Ca4InSn3 (Pmm2), 119Sn Mössbauer spectrum
functional: r2SCAN
average isomer shift relative to CaSnO<sub>3</sub> or SnO<sub>2</sub>: 1.95 mm/s

Ba<sub>2</sub>Pd<sub>3</sub>AuSn<sub>4</sub> (P-4m2, tetragonal), 119Sn Mössbauer effect
functional: r2SCAN
average isomer shift relative to CaSnO<sub>3</sub> or SnO<sub>2</sub>: 1.97 mm/s

La<sub>2</sub>PdSn<sub>2</sub> (C2/m, monoclinic), 119Sn Mössbauer effect
functional: r2SCAN
average isomer shift relative to CaSnO<sub>3</sub> or SnO<sub>2</sub>: 1.86 mm/s

DyMn6Sn6 (P6/mmm), 119Sn Mössbauer spectrum
functional: r2SCAN
average isomer shift relative to CaSnO<sub>3</sub> or SnO<sub>2</sub>: 1.90 mm/s

SrAg<sub>2</sub>Sn<sub>2</sub> (P4/nmm, tetragonal), 119Sn Mössbauer effect
functional: r2SCAN
average isomer shift relative to CaSnO<sub>3</sub> or SnO<sub>2</sub>: 2.07 mm/s

PdGaSn<sub>3</sub> (C2/m, monoclinic), 119Sn Mössbauer effect
functional: r2SCAN
average isomer shift relative to CaSnO<sub>3</sub> or SnO<sub>2</sub>: 2.55 mm/s

BaSrSn<sub>2</sub>Sb (Imm2, orthorhombic), 119Sn Mössbauer effect
functional: r2SCAN+rVV10
average isomer shift relative to CaSnO<sub>3</sub> or SnO<sub>2</sub>: 2.15 mm/s

LaRhPdSn<sub>2</sub> (P4/nmm, tetragonal), 119Sn Mössbauer effect
functional: r2SCAN
average isomer shift relative to CaSnO<sub>3</sub> or SnO<sub>2</sub>: 1.72 mm/s

Sr<sub>2</sub>Ca<sub>3</sub>Sn<sub>4</sub> (P2<sub>1</sub>/c, monoclinic), 119Sn Mössbauer effect
functional: r2SCAN
average isomer shift relative to CaSnO<sub>3</sub> or SnO<sub>2</sub>: 1.98 mm/s

Y<sub>3</sub>ZnSn<sub>2</sub> (Pnma, orthorhombic), 119Sn Mössbauer effect
functional: r2SCAN
average isomer shift relative to CaSnO<sub>3</sub> or SnO<sub>2</sub>: 1.74 mm/s

Ga<sub>13</sub>Sn<sub>3</sub> (Amm2, orthorhombic), 119Sn Mössbauer effect
functional: r2SCAN
average isomer shift relative to CaSnO<sub>3</sub> or SnO<sub>2</sub>: 2.62 mm/s

MgCuSn<sub>2</sub>P<sub>4</sub> (I-4, tetragonal), 119Sn Mössbauer effect
functional: r2SCAN
average isomer shift relative to CaSnO<sub>3</sub> or SnO<sub>2</sub>: 1.71 mm/s